First-principles data

At the r2SCAN level, a silicon vacancy close to the interface between a SiO2 overlayer and 4H-SiC(11-20) (in 4H-SiC, 3.8 Å from interface 1, site coordinated by 4 C) (remark: one site in one model; the defect moves or rebonds away from this site; the same calculation in HSE06 missed its lab check) shows a defect effective U parameter centered on charge state +1 of 0.85 eV, a defect effective U parameter centered on charge state 0 of -0.36 eV and a defect effective U parameter centered on charge state -1 of 0.77 eV.